compound  space group  method  N(E) within ~0.4 eV of EF [states/eV per atom]  spin polarization ratio near the Fermi energy [%]  maximum local spin moment [Bohr magnetons]
Al₆Fe₅  Immm, #71  DFT-PBEsol  0.874  -40.61  1.791